Simulation summary

* HfZrO4 in Pc, vacancy of Hf next to a vacancy of O, an ordered alloy: DFT (r2SCAN) (remark: v_Hf–v_O(-6) may not be converged) metastable (5-/6-) CTL above the VBM 4.65 eV